DFT results

compound; space group; case; functional; result
ZrSr2O4; Pbam; -1% isotropic strain within the (010) plane; PBE; "longest distance from Sr to its first shell of neighbours 3.053 Å; strain normal to the (010) plane 1.086 %"
TiHfSr2O6; Amm2; -3% isotropic strain within the (100) plane; PBE; "longest distance from Sr to its first shell of neighbours 3.015 Å; strain normal to the (100) plane 1.782 %"
Ti3SrBa2O9; Cmmm; +0.5% isotropic strain within the (001) plane; PBEsol; "longest distance from Sr to its first shell of neighbours 2.805 Å; strain normal to the (001) plane -0.330 %"
BaSrSnTiO6; Pmmm; -; PBEsol; longest distance from Sr to its first shell of neighbours 2.846 Å
Mo4SrBa3O16; P1; +0.75% isotropic strain within the (010) plane; r2SCAN; "longest distance from Sr to its first shell of neighbours 2.677 Å; strain normal to the (010) plane -0.704 %"
TaBiSr2O6; Pmm2; -; PBEsol; longest distance from Sr to its first shell of neighbours 3.079 Å
HfZrSrBaO6; Pmmm; at 2.5 gigapascals; PBEsol; "longest distance from Sr to its first shell of neighbours 2.918 Å; change in volume -1.421 %"
Tl2Sr2NP; Pmmm; at 0.5 gigapascals; r2SCAN; "longest distance from Sr to its first shell of neighbours 3.346 Å; change in volume -1.336 %"
Cu8HfSrGe2; Cmmm; -1.6% isotropic strain within the (010) plane; PBEsol; "longest distance from Sr to its first shell of neighbours 2.894 Å; strain normal to the (010) plane 1.385 %"
SrCu2O3; Cmmm; -2.4% biaxial strain in the (010) plane; r2SCAN; "longest distance from Sr to its first shell of neighbours 2.638 Å; strain normal to the (010) plane 1.565 %"
ZrSnSr2O6; Amm2; at 8 gigapascals; PBE; "longest distance from Sr to its first shell of neighbours 2.914 Å; change in volume -4.758 %"
RuHfSr2O6; C2/m; +4.5% isotropic strain within the (001) plane; r2SCAN; "longest distance from Sr to its first shell of neighbours 3.155 Å; strain normal to the (001) plane -4.065 %"